[r2SCAN ΔSCF on r2SCAN+rVV10 geometries] hydroxylated m-HfO2(001) at a bridging OH coverage of 7.6 nm⁻², C atom (bonded to H, 2 C and Hf, and to Hf of the surface) of intact adsorbed HfCp(NMe2)3, areal coverage of 0.95 per square nanometer (remark: its lab check passed, but had no case like this; partly dissociated, with a bond stretched by over 18%; at best metastable, as a reacted form is lower): BE(C 1s) relative to E_vac of the surface prior to adsorption (single-line experimental calibration) = 288.67 eV